DFT results

am-InGaZnO$_4$, Zn atom (bonded to 4 O; 3.58 Å from the defect) at an O vacancy (charge +2; the missing O was bonded to 1 In, 1 Ga and 2 Zn; nearest metals Ga at 2.0 Å, Zn at 2.1 Å, Zn at 2.2 Å, In at 2.4 Å and Ga at 3.5 Å) / HSE06 on r2SCAN geometries (remark: such values missed their lab check; a learned potential made the glass) / quadrupole coupling C_Q of ⁶⁷Zn: 33.8 MHz